First-principles data

We ran PET-OMAD-S (machine-learned potential) on orthorhombic Ta2O5 (space group Cmmm, orthorhombic) (+3% equibiaxial strain in (001)) and found that its strain energy E_s is 40.10 meV atom⁻¹ and its ⟨σ_∥⟩ (tension positive) is 14.48 GPa.

We ran Stillinger-Weber (force field) on zinc-blende GaN (space group F-43m) (+2.4% biaxial strain in the (001) plane) and found that its strain energy E_s is 13.06 meV atom⁻¹ and its ⟨σ_∥⟩ (tension positive) is 7.440 GPa.

We ran CHGNet 0.3.0 (machine-learned potential) on tetragonal ordered Ga0.25Al0.75N (space group P-4m2, tetragonal) ((110) plane strained biaxially by -3.6%, remaining dimensions unchanged) and found that its strain energy E_s is 38.68 meV atom⁻¹ and its ⟨σ_∥⟩ (tension positive) is -15.88 GPa.

We ran MACE-MPA-0+D3(BJ) (machine-learned potential) on SnHf3O8 (space group P3m1) (-1% biaxial strain in the (10-10) plane) and found that its strain energy E_s is -2.494 meV atom⁻¹ and its ⟨σ_∥⟩ (tension positive) is 0.024 GPa.

When tetragonal Sr2HfTiO6 (space group P4/mmm, tetragonal) ((001) plane strained biaxially by +3%, remaining dimensions unchanged) is calculated with GGA-PBE, the strain energy E_s is 27.01 meV atom⁻¹ and the ⟨σ_∥⟩ (tension positive) is 10.35 GPa.

We ran MACE-MPA-0 (machine-learned potential) on triclinic HfTiZr2O8 (space group P-1, triclinic) (-3% equibiaxial strain in (001)) and found that its strain energy E_s is 23.18 meV atom⁻¹ and its ⟨σ_∥⟩ (tension positive) is -10.26 GPa.

We ran revPBE on tetragonal BaPbZr2O6 (space group P4/mmm, tetragonal) (-1.5% axial strain in the [110] direction) and found that its strain energy E_s is 2.219 meV atom⁻¹ and its uniaxial stress (tension positive) is -3.088 GPa.

We ran EAM (force field) on CsCl-type MgAu (-1.5% equibiaxial strain in (111)) and found that its strain energy E_s is 5.770 meV atom⁻¹ and its ⟨σ_∥⟩ (tension positive) is -3.300 GPa.

We ran r²SCAN on Sn2Ge3SiN8 (space group Cm) (+1% biaxial strain in the (001) plane) and found that its strain energy E_s is 3.668 meV atom⁻¹ and its ⟨σ_∥⟩ (tension positive) is 5.276 GPa.

When trigonal ordered Ge0.5Si0.5C (space group P3m1, trigonal) (+2% equibiaxial strain in (0001)) is calculated with GFN1-xTB (tight binding), the strain energy E_s is 12.50 meV atom⁻¹ and the ⟨σ_∥⟩ (tension positive) is 8.220 GPa.

When rock-salt CaSe (+2.25% shear, axes [001] and [110]) is calculated with MACE-MPA-0 (machine-learned potential), the strain energy E_s is 1.189 meV atom⁻¹ and the shear stress is 0.635 GPa.

We ran GGA-PBE on tetragonal LaFe2P2 (space group I4/mmm, tetragonal) ((001) plane strained biaxially by +1.6%, remaining dimensions unchanged) (remark: doubtful) and found that its strain energy E_s is 8.399 meV atom⁻¹.

When 2H-WSe2 (space group P63/mmc, hexagonal) (+1% equibiaxial strain in (0001)) is calculated with PBE+D3(BJ), the strain energy E_s is 2.639 meV atom⁻¹ and the ⟨σ_∥⟩ (tension positive) is 2.260 GPa.

When rhombohedral Mg2TiSiO6 (space group R3, rhombohedral) (-3.6% axial strain in the [0001] direction) is calculated with MACE-MPA-0 (machine-learned potential), the strain energy E_s is 10.64 meV atom⁻¹ and the uniaxial stress (tension positive) is -9.669 GPa.

When In3Ga2AlAs6 (space group P-4m2) (+1.2% uniaxial strain along [100]) is calculated with PET-OMAD-S+D3(BJ) (machine-learned potential), the strain energy E_s is 0.905 meV atom⁻¹ and the uniaxial stress (tension positive) is 0.972 GPa.

We ran r²SCAN on HfZrTiSiO8 (space group P2) (+2% biaxial strain in the (100) plane) and found that its strain energy E_s is 6.832 meV atom⁻¹ and its ⟨σ_∥⟩ (tension positive) is 4.749 GPa.

We ran MACE-MPA-0+D3(BJ) (machine-learned potential) on monoclinic TaNb2P3 (space group Cm, monoclinic) (-3% axial strain in the [010] direction) and found that its strain energy E_s is 14.63 meV atom⁻¹ and its uniaxial stress (tension positive) is -10.35 GPa.

We ran MACE-MPA-0 (machine-learned potential) on orthorhombic ordered AlAs0.5Sb0.5 (space group Pmn21, orthorhombic) (-1.5% axial strain in the [010] direction) and found that its strain energy E_s is 1.513 meV atom⁻¹ and its uniaxial stress (tension positive) is -1.235 GPa.

We ran SevenNet-0 (machine-learned potential) on rhombohedral IrRhCo2 (space group R-3m, rhombohedral) (+1.5% shear, axes [0001] and [1-100]) and found that its strain energy E_s is 0.471 meV atom⁻¹ and its shear stress is 0.807 GPa.

When orthorhombic Au4In7Sb (space group Amm2, orthorhombic) (+1.5% axial strain in the [010] direction) is calculated with GGA-PBEsol, the strain energy E_s is 1.116 meV atom⁻¹ and the uniaxial stress (tension positive) is 0.955 GPa.

We ran r²SCAN on Na2Be2O3 (space group P21/c) (+3.38% shear strain between [001] and [010]) and found that its strain energy E_s is 2.824 meV atom⁻¹ and its shear stress is 2.998 GPa.

We ran GGA-PBEsol on Cd2SSe (space group Pmn21) (+1.2% shear strain between [100] and [010]) and found that its strain energy E_s is 0.178 meV atom⁻¹ and its shear stress is 0.177 GPa.

When tetragonal BaSrZr2O6 (space group P4/mmm, tetragonal) (-4.5% equibiaxial strain in (001)) is calculated with DFT-LDA, the strain energy E_s is 82.61 meV atom⁻¹ and the ⟨σ_∥⟩ (tension positive) is -23.06 GPa.

When orthorhombic Mg2CuO3 (space group Immm, orthorhombic) (+0.8% axial strain in the [010] direction) is calculated with MACE-MPA-0 (machine-learned potential), the strain energy E_s is 0.288 meV atom⁻¹ and the uniaxial stress (tension positive) is 1.176 GPa.